DFT results

With HSE06 hybrid DFT, we obtain for the scandium indium gallium oxide Sc2InGaO6 (R3, rhombohedral) (uniaxial strain ∥ [11-20]: -0.75%) a calculated smallest direct gap of 4.908 eV.
With HSE03, we obtain for Al5P4Sb (R3m) a calculated smallest direct gap of 1.277 eV.
With rev-vdW-DF2, we obtain for the magnesium tin oxide MgSn3O4 (P4mm, tetragonal) (0.5 GPa) a calculated smallest direct gap of 1.845 eV.
With HSEsol, we obtain for epsilon-tellurium tetraiodide (remark: doubtful: the step to a band edge, which was taken from another method's bands, may not hold here) a calculated smallest direct gap of 2.512 eV.
With PBE0, we obtain for SnSi3S8 (C2) (on the lattice of SnSi3Se8) a calculated smallest direct gap of 4.248 eV.
With SCAN, we obtain for Rb2AgRhCl6 (Fm-3m) a calculated smallest direct gap of 1.209 eV.
Calculations on ZnPbSeTe (P3m1) with PBE0 yield a calculated smallest direct gap of 2.231 eV.
Calculations on the barium zirconium titanium oxide Ba3ZrTi2O9 (Amm2, orthorhombic) ((001)-plane biaxial strain: +0.5%) with HSE06 hybrid DFT yield a calculated smallest direct gap of 3.669 eV.
Calculations on C30H20OTe (P-1, triclinic) with HSE06+D3(BJ) yield a calculated smallest direct gap of 2.006 eV and a hole mass (harmonic mean over directions) of 3.065 m_e.
With HSE06 hybrid DFT, we obtain for ScZn3AlO6 (R3m) (at 1.5 GPa) a calculated smallest direct gap of 3.900 eV.
Calculations on Sn2ZrSe3S3 (R3, rhombohedral) with HSE06+D3(BJ) yield a calculated smallest direct gap of 1.550 eV.
With MS0, we obtain for the barium gold hafnium sulfide BaAu2HfS4 (I222, orthorhombic) (lattice parameters set to BaAu2HfSe4 values) a calculated smallest direct gap of 2.065 eV.
Calculations on the rubidium palladium hydride Rb2PdH6 (Fm-3m, cubic) ((001)-plane biaxial strain: +0.5%) with r2SCAN meta-GGA yield a calculated smallest direct gap of 3.843 eV.
With HSE06 hybrid DFT, we obtain for Mg2TaN3 (C2/c) a calculated smallest direct gap of 3.446 eV and a hole mass (harmonic mean over directions) of 0.588 m_e.
With GW (G0W0@r²SCAN), we obtain for Sb2Te3 (P-3m1) (+2% uniaxial strain along [1-100]) (remark: doubtful) a calculated smallest direct gap of 0.553 eV.
With DFT-LDA, we obtain for C54H58Ge2 (P-1) a calculated smallest direct gap of 0.723 eV.
Calculations on CH6F6N3As (R-3m, rhombohedral) with rVV10 yield a calculated smallest direct gap of 2.443 eV.
Calculations on a 2D form of Sn2SeTe with vdW-DF3-opt2 yield a calculated smallest direct gap of 0.719 eV.
Calculations on Cd3STe2 (Imm2, orthorhombic) ((001)-plane biaxial strain: -3%) with r2SCAN meta-GGA yield a calculated smallest direct gap of 0.908 eV.
Calculations on the yttrium scandium gallium nitride YScGaN3 (Imm2, orthorhombic) (7.5 GPa) with DFT-LDA yield a calculated smallest direct gap of 1.440 eV.
With DD-RSH-CAM, we obtain for chlorogermane (Cmc21, orthorhombic) (lattice parameters set to SiH3Cl values) a calculated smallest direct gap of 8.448 eV.
Calculations on Mg4S2SeTe (P3m1, trigonal) ((0001)-plane biaxial strain: +1%) with GW (G0W0@PBE) yield a calculated smallest direct gap of 2.864 eV.
With HSE06 hybrid DFT, we obtain for the yttrium gallium bromide YGaBr6 (Fm-3m, cubic) a calculated smallest direct gap of 1.982 eV, a shear modulus (Hill average) of 16.85 GPa, a Young's modulus (Hill average) of 43.47 GPa, an elastic constant C11 of 78.16 GPa, an elastic constant C12 of 12.70 GPa and an elastic constant C44 of 10.43 GPa.
With HSE03, we obtain for Mo3WSe3Te5 (P3m1, trigonal) ((0001)-plane biaxial strain: +1.5%) a calculated smallest direct gap of 0.866 eV.